Crystal; Space group; Theory; Excess of the least direct gap over the band gap by DD-r2SCANH [eV]
Si₃B₄O₁₂; R3, no. 146; DD-r2SCANH; 0.13
Th₃Pb₇Si₆O₂₅; P3, no. 143; DD-r2SCANH with spin-orbit coupling; 0.17
MgCa₂TeO₆; P2₁/c, no. 14; DD-r2SCANH with spin-orbit coupling; 0.15
ScNaSi₂O₆; C2/c, no. 15; DD-r2SCANH; 0.04
MoNa₃O₃F₃; R3, no. 146; DD-r2SCANH with spin-orbit coupling; 0.14
CsNbN2; Fd-3m; DD-r2SCANH with spin-orbit coupling; 0.01
PbTh3O7; P21/m; DD-r2SCANH with spin-orbit coupling; 0.29
LiSi₂BO₆; P1, no. 1; DD-r2SCANH; 0.11